First-principles data

## Mo12PtAg2Al (P2/m), neutral Mo-on-Ag antisite (site 1 of 2), 32-atom cell
GGA-PBEsol results
DOS within ~0.4 eV of E$_F$: 0.713 states/eV per atom

## monoclinic TiBi$_4$ (C2/c, #15)
HSE results
DOS within ~0.4 eV of E$_F$: 0.503 states/eV per atom